First-principles data

RPBE predicts that diffusion of the pair of substitutional S and a vacancy on Ti sites along the (011) twin boundary in C54 TiSi2 (with a the shortest axis and c the longest) (remark: not checked against measurements; the defect's lowest form includes an antisite, and might come apart) has a segregation energy from the same defect in bulk TiSi2 (negative if bound) of -0.78 eV.